non-crystalline SiO₂ with 4.1 surface OH groups per square nanometer, reaction O-H* + HfCp2Cl2 → O-Hf(C5H5)Cl2* + CpH (HfCp2Cl2 = dichlorobis(cyclopentadienyl)hafnium) at a full inhibitor layer of acetic acid (bound by AcOH + OH* → C2H3O2* + H2O; 3.4 per nm²), lateral cell area: 1.45 nm² | ωB97M-V//r²SCAN+rVV10 (remark: not checked against measurements; a spectator ligand has slipped on or left its metal; one patch of a glass that a learned potential made; the slab has a lower form) | apparent barrier (transition state vs. separated reactants) 2.67 eV | reaction barrier from the adsorbed state 3.73 eV | inhibitor-induced shift in transition-state energy (inhibited minus uninhibited surface, each at its best site) 2.48 eV | reaction energy to the adsorbed products, relative to the separated reactants 1.39 eV
non-crystalline Si₃N₄ with 4.3 surface NH₂ and 4.3 surface NH per square nanometer, reaction Mo(CO)6 → Mo(CO)5* + CO at a full inhibitor layer of methanesulfonic acid (bound by MeSO3H + NH2* → CH3SO3* + NH3; 3.4 per nm²), less one molecule per cell,, lateral cell area: 1.16 nm² | r²SCAN+rVV10 (remark: not checked against measurements; its edge-sharing tetrahedra may be unusually reactive; one patch of a glass that a learned potential made; the slab has a lower form) | apparent barrier (transition state vs. separated reactants) 0.82 eV | reaction barrier from the adsorbed state 1.51 eV | inhibitor-induced shift in transition-state energy (inhibited minus uninhibited surface, each at its best site) 0.28 eV | reaction energy to the adsorbed products, relative to the separated reactants 0.34 eV | ΔE_rxn (separated reactants → separated products) 0.50 eV
amorphous Al2O3 with 7.2 OH per nm², reaction [C6H6N]* + Mo(cht)(CO)3 → [C6H6N]Mo(cht)(CO)2* + CO (Mo(cht)(CO)3 = tricarbonyl(cycloheptatriene)molybdenum) at a full inhibitor layer of aniline (bound by aniline + OH* → C6H6N* + H2O; 4.5 per nm²), less one molecule per cell,, 1.11 nm² cell | rev-vdW-DF2//r²SCAN+rVV10 (remark: not checked against measurements; a spectator ligand has slipped on or left its metal; from a constrained structure, not a true saddle; one patch of a glass that a learned potential made; the slab has a lower form) | apparent barrier (transition state vs. separated reactants) 1.80 eV | reaction barrier from the adsorbed state 2.40 eV
bare ruthenium(0001), reaction [C2H3O2]* + Ru(dmbd)(CO)3 → [C2H3O2]Ru(dmbd)(CO)2* + CO (Ru(dmbd)(CO)3 = tricarbonyl(2,3-dimethylbutadiene)ruthenium) at a full inhibitor layer of acetic acid (bound by AcOH → C2H3O2* + ½ H2; 7.6 per nm²), lateral cell area: 1.57 nm² | rev-vdW-DF2//r²SCAN+rVV10 (remark: not checked against measurements; an unconfirmed saddle) | apparent barrier (transition state vs. separated reactants) 2.04 eV | reaction barrier from the adsorbed state 2.40 eV